Calculated properties

Task: estimate the r²SCAN result for hexagonal Ba5Ga5Ge (P-6m2) (remark: metallic, and in good metals electrons carry most of the heat).
Answer: Pugh's ductility index (B/G) 1.62, longitudinal wave speed cL 3.28 km s⁻¹, vt 1.90 km s⁻¹, vm 2.11 km s⁻¹, Debye temperature 202 K and glass limit of κ_lat 0.41 W m-1 K-1

Q: What does r²SCAN give for VNi6Zn (P4/mmm) (remark: metallic, and in good metals electrons carry most of the heat)?
A: The Pugh's ductility index (B/G) is 2.17, the longitudinal wave speed cL is 6.26 km s⁻¹, the vt is 3.34 km s⁻¹, the vm is 3.73 km s⁻¹, the Debye temperature is 502 K and the glass limit of κ_lat is 1.5 W m-1 K-1.

Q: What does r²SCAN give for CaPtSn (Pnma) (remark: metallic, and in good metals electrons carry most of the heat)?
A: The Pugh's ductility index (B/G) is 2.84, the longitudinal wave speed cL is 3.86 km s⁻¹, the vt is 1.89 km s⁻¹, the vm is 2.12 km s⁻¹, the Debye temperature is 224 K and the glass limit of κ_lat is 0.53 W m-1 K-1.

Task: estimate the r²SCAN result for hexagonal La2Cu6Si3 (P-62m) (remark: metallic, and in good metals electrons carry most of the heat).
Answer: Pugh's ductility index (B/G) 2.70, longitudinal wave speed cL 4.79 km s⁻¹, vt 2.38 km s⁻¹, vm 2.67 km s⁻¹, Debye temperature 308 K and glass limit of κ_lat 0.80 W m-1 K-1

Task: estimate the r²SCAN result for Sr2IrPt3Si4 (P-4m2) (remark: metallic, and in good metals electrons carry most of the heat).
Answer: Pugh's ductility index (B/G) 2.11, longitudinal wave speed cL 4.66 km s⁻¹, vt 2.51 km s⁻¹, vm 2.81 km s⁻¹, Debye temperature 319 K and glass limit of κ_lat 0.79 W m-1 K-1

Q: What does r²SCAN+U give for La4Mn6O19 (I23) (remark: metallic, and in good metals electrons carry most of the heat)?
A: The Pugh's ductility index (B/G) is 1.98, the longitudinal wave speed cL is 6.56 km s⁻¹, the vt is 3.60 km s⁻¹, the vm is 4.02 km s⁻¹, the Debye temperature is 527 K and the glass limit of κ_lat is 1.5 W m-1 K-1.

Q: What does r²SCAN give for tetragonal ZrNbIn2 (P4/mmm) (remark: metallic, and in good metals electrons carry most of the heat)?
A: The Pugh's ductility index (B/G) is 2.13, the longitudinal wave speed cL is 4.78 km s⁻¹, the vt is 2.56 km s⁻¹, the vm is 2.86 km s⁻¹, the Debye temperature is 311 K and the glass limit of κ_lat is 0.73 W m-1 K-1.

Q: What does r²SCAN give for Co7Ni5 (Pmm2) (remark: metallic, and in good metals electrons carry most of the heat)?
A: The Pugh's ductility index (B/G) is 2.37, the longitudinal wave speed cL is 6.09 km s⁻¹, the vt is 3.16 km s⁻¹, the vm is 3.54 km s⁻¹, the Debye temperature is 479 K and the glass limit of κ_lat is 1.4 W m-1 K-1.